Relaxed structures from a DFT study of SiH4 adsorbed on Ru/Si-terminated CsCl-type RuSi(110) precovered with 13.4 O per nm²

They can include metastable forms and reference structures, such as a clean host or a free molecule. Learned potentials proposed many of the starting structures, and made any amorphous part.

A slab (H4O13Ru32Si33), relaxed in rev-vdW-DF2 with the first 32 atoms held:
82
Lattice="10.1525 0 0 -3.3842 9.5719 0 0 0 25" pbc="T T F"
Ru 0.846 1.196 6
Si 3.384 1.196 6
Ru 5.922 1.196 6
Si 8.46 1.196 6
Si 0 3.59 6
Ru 2.538 3.59 6
Si 5.076 3.59 6
Ru 7.614 3.59 6
Ru -0.846 5.982 6
Si 1.692 5.982 6
Ru 4.23 5.982 6
Si 6.768 5.982 6
Si -1.692 8.375 6
Ru 0.846 8.375 6
Si 3.384 8.375 6
Ru 5.922 8.375 6
Si 0 0 8.072
Ru 2.538 0 8.072
Si 5.076 0 8.072
Ru 7.614 0 8.072
Ru -0.846 2.393 8.072
Si 1.692 2.393 8.072
Ru 4.23 2.393 8.072
Si 6.768 2.393 8.072
Si -1.692 4.786 8.072
Ru 0.846 4.786 8.072
Si 3.384 4.786 8.072
Ru 5.922 4.786 8.072
Ru -2.538 7.179 8.072
Si 0 7.179 8.072
Ru 2.538 7.179 8.072
Si 5.076 7.179 8.072
Ru 7.621 3.579 10.041
Ru -0.846 5.982 10.037
Ru 0.858 8.373 10.041
Si 3.413 1.149 10.063
Ru 0.831 1.171 10.107
Ru 5.933 1.19 10.057
Si -0.046 3.606 10.059
Ru 2.521 3.603 10.086
Si 5.13 3.578 10.064
Si 1.661 6.02 10.059
Ru 4.252 6.007 10.105
Ru 5.911 8.385 10.054
Si 8.407 1.198 10.155
Si 6.842 5.986 10.21
Si -1.672 8.304 10.209
Si 3.364 8.425 10.155
Ru 4.177 2.428 12.035
Ru 0.817 4.804 12.039
Ru -0.781 2.375 12.087
Ru 5.947 4.737 12.089
Ru 2.576 7.12 12.086
Ru -0.794 9.562 12.088
Ru 7.442 7.298 12.19
Ru 4.496 9.382 12.244
Si 0.229 0.094 12.383
Si 5.059 6.924 12.382
Si 1.726 2.483 12.545
Si 3.3 4.712 12.545
O -0.811 4.183 13.048
O 0.861 6.547 13.047
O 4.209 0.731 13.075
O 5.783 2.968 13.08
O 8.032 1.533 13.437
O 2.925 8.662 13.44
O 1 1.271 13.542
O 4.201 5.801 13.539
O 2.435 3.652 13.638
Si 7.949 4.962 13.568
Si -0.339 7.599 13.568
O -1.516 6.454 14.14
Si 6.823 2.362 14.185
Si 1.739 9.527 14.184
O 7.483 3.783 14.753
O 0.617 8.432 14.752
O 5.937 1.184 14.99
H 3.023 1.736 15.853
H 4.427 3.733 15.861
Si 3.363 2.985 16.592
H 2.15 3.837 16.728
H 3.875 2.619 17.944

A slab (H4O13Ru32Si33), relaxed in rev-vdW-DF2 with the first 32 atoms held:
82
Lattice="10.1525 0 0 -3.3842 9.5719 0 0 0 25" pbc="T T F"
Ru 0.846 1.196 6
Si 3.384 1.196 6
Ru 5.922 1.196 6
Si 8.46 1.196 6
Si 0 3.59 6
Ru 2.538 3.59 6
Si 5.076 3.59 6
Ru 7.614 3.59 6
Ru -0.846 5.982 6
Si 1.692 5.982 6
Ru 4.23 5.982 6
Si 6.768 5.982 6
Si -1.692 8.375 6
Ru 0.846 8.375 6
Si 3.384 8.375 6
Ru 5.922 8.375 6
Si 0 0 8.072
Ru 2.538 0 8.072
Si 5.076 0 8.072
Ru 7.614 0 8.072
Ru -0.846 2.393 8.072
Si 1.692 2.393 8.072
Ru 4.23 2.393 8.072
Si 6.768 2.393 8.072
Si -1.692 4.786 8.072
Ru 0.846 4.786 8.072
Si 3.384 4.786 8.072
Ru 5.922 4.786 8.072
Ru -2.538 7.179 8.072
Si 0 7.179 8.072
Ru 2.538 7.179 8.072
Si 5.076 7.179 8.072
Ru 7.614 3.58 10.045
Ru -0.837 5.977 10.031
Ru 0.855 8.379 10.047
Ru 0.853 1.199 10.125
Si 3.43 1.164 10.118
Ru 5.914 1.202 10.068
Si 8.397 1.214 10.099
Si -0.035 3.637 10.088
Ru 2.522 3.598 10.07
Si 5.124 3.559 10.115
Si 1.639 6.004 10.087
Ru 4.225 5.978 10.124
Si 3.348 8.426 10.101
Ru 5.913 8.384 10.067
Si 6.826 5.947 10.163
Si -1.637 8.334 10.163
Ru 9.287 2.327 12.05
Ru 7.611 7.184 12.047
Ru 4.011 2.556 12.142
Ru 0.95 4.734 12.121
Ru 5.962 4.806 12.122
Ru 2.589 7.218 12.062
Ru -0.849 9.532 12.126
Ru 4.31 9.519 12.146
Si 1.553 2.298 12.279
Si 3.449 4.962 12.314
Si 5.216 7.149 12.518
Si -3.302 9.457 12.499
O -0.786 4.122 13.039
O 0.938 6.554 13.07
O 3.956 0.891 13.293
O 7.84 1.612 13.323
O 5.59 3.138 13.268
O 2.766 8.844 13.304
O 0.868 1.118 13.485
O 4.316 6.01 13.513
Si 7.996 4.923 13.565
Si -0.281 7.583 13.575
O 6.063 8.291 13.59
O -1.454 6.417 14.089
Si 5.011 0.054 14.211
Si 6.717 2.435 14.212
O 7.508 3.785 14.779
O 0.627 8.428 14.786
O 5.886 1.228 15.03
H 0.931 3.444 15.361
H -0.545 1.619 16.032
H 1.869 1.421 16.343
Si 0.708 2.356 16.359
H 0.583 2.965 17.714

A slab (H4O13Ru32Si33), relaxed in rev-vdW-DF2 with the first 32 atoms held:
82
Lattice="10.1525 0 0 -3.3842 9.5719 0 0 0 25" pbc="T T F"
Ru 0.846 1.196 6
Si 3.384 1.196 6
Ru 5.922 1.196 6
Si 8.46 1.196 6
Si 0 3.59 6
Ru 2.538 3.59 6
Si 5.076 3.59 6
Ru 7.614 3.59 6
Ru -0.846 5.982 6
Si 1.692 5.982 6
Ru 4.23 5.982 6
Si 6.768 5.982 6
Si -1.692 8.375 6
Ru 0.846 8.375 6
Si 3.384 8.375 6
Ru 5.922 8.375 6
Si 0 0 8.072
Ru 2.538 0 8.072
Si 5.076 0 8.072
Ru 7.614 0 8.072
Ru -0.846 2.393 8.072
Si 1.692 2.393 8.072
Ru 4.23 2.393 8.072
Si 6.768 2.393 8.072
Si -1.692 4.786 8.072
Ru 0.846 4.786 8.072
Si 3.384 4.786 8.072
Ru 5.922 4.786 8.072
Ru -2.538 7.179 8.072
Si 0 7.179 8.072
Ru 2.538 7.179 8.072
Si 5.076 7.179 8.072
Ru 2.537 3.602 10.033
Ru 7.609 3.589 10.046
Ru -0.837 5.968 10.025
Ru 0.868 8.395 10.027
Si 3.421 1.142 10.122
Ru 0.831 1.22 10.095
Ru 5.921 1.221 10.057
Si 8.409 1.211 10.112
Si -0.034 3.609 10.096
Si 5.098 3.563 10.118
Ru 4.274 5.964 10.109
Si 3.365 8.445 10.082
Ru 5.916 8.401 10.062
Si 6.806 5.932 10.174
Si 1.641 5.966 10.213
Si -1.64 8.307 10.165
Ru 7.566 7.144 12.049
Ru 2.656 7.318 12.006
Ru 9.213 2.326 12.096
Ru 3.957 2.511 12.13
Ru 0.815 4.503 12.141
Ru -0.885 9.497 12.099
Ru 5.885 4.764 12.15
Si 3.236 4.92 12.182
Ru 4.265 9.545 12.165
Si 1.447 2.129 12.355
Si 5.073 6.998 12.512
Si 6.695 9.307 12.528
O 0.914 6.494 12.921
O -0.921 4.068 13.134
O 3.933 0.841 13.27
O 7.732 1.656 13.331
O 5.455 3.15 13.322
O 2.786 8.867 13.388
O 0.754 0.899 13.515
O 4.088 5.859 13.46
Si -0.273 7.498 13.511
Si 7.883 4.907 13.617
O 5.922 8.079 13.59
O -1.495 6.393 14.066
Si 4.969 0.027 14.23
Si 6.601 2.444 14.253
O 0.6 8.357 14.741
O 7.366 3.794 14.846
O 5.786 1.236 15.073
H 1.778 5.144 15.407
H 3.06 3.078 15.463
H 0.636 3.007 15.643
Si 1.859 3.781 16.006
H 1.971 3.883 17.488

A slab (O13Ru32Si32), relaxed in rev-vdW-DF2 with the first 32 atoms held:
77
Lattice="10.1525 0 0 -3.3842 9.5719 0 0 0 25" pbc="T T F"
Ru 0.846 1.196 6
Si 3.384 1.196 6
Ru 5.922 1.196 6
Si 8.46 1.196 6
Si 0 3.59 6
Ru 2.538 3.59 6
Si 5.076 3.59 6
Ru 7.614 3.59 6
Ru -0.846 5.982 6
Si 1.692 5.982 6
Ru 4.23 5.982 6
Si 6.768 5.982 6
Si -1.692 8.375 6
Ru 0.846 8.375 6
Si 3.384 8.375 6
Ru 5.922 8.375 6
Si 0 0 8.072
Ru 2.538 0 8.072
Si 5.076 0 8.072
Ru 7.614 0 8.072
Ru -0.846 2.393 8.072
Si 1.692 2.393 8.072
Ru 4.23 2.393 8.072
Si 6.768 2.393 8.072
Si -1.692 4.786 8.072
Ru 0.846 4.786 8.072
Si 3.384 4.786 8.072
Ru 5.922 4.786 8.072
Ru -2.538 7.179 8.072
Si 0 7.179 8.072
Ru 2.538 7.179 8.072
Si 5.076 7.179 8.072
Ru 7.622 3.58 10.04
Ru -0.844 5.981 10.038
Ru 0.858 8.372 10.04
Ru 0.828 1.166 10.101
Si 3.41 1.15 10.064
Ru 5.932 1.19 10.056
Si -0.04 3.602 10.062
Ru 2.521 3.602 10.078
Si 5.128 3.581 10.064
Si 1.667 6.017 10.062
Ru 4.253 6.011 10.101
Ru 5.911 8.384 10.055
Si 8.408 1.198 10.156
Si 6.843 5.987 10.21
Si -1.671 8.304 10.209
Si 3.365 8.425 10.156
Ru 4.172 2.434 12.034
Ru 0.823 4.802 12.05
Ru -0.777 2.375 12.089
Ru 5.946 4.742 12.087
Ru 2.577 7.12 12.089
Ru -0.797 9.563 12.087
Ru 7.441 7.301 12.189
Ru 4.496 9.384 12.245
Si 0.23 0.1 12.382
Si 5.057 6.927 12.382
Si 1.732 2.494 12.583
Si 3.299 4.712 12.582
O -0.814 4.185 13.047
O 0.859 6.55 13.047
O 4.207 0.733 13.07
O 5.786 2.968 13.071
O 8.034 1.533 13.443
O 2.925 8.665 13.444
O 1.014 1.264 13.554
Si 7.946 4.966 13.566
O 4.22 5.799 13.553
Si -0.342 7.603 13.567
O 2.469 3.636 13.678
O -1.518 6.457 14.14
Si 6.821 2.364 14.181
Si 1.737 9.532 14.181
O 7.476 3.787 14.75
O 0.612 8.44 14.75
O 5.923 1.196 14.987
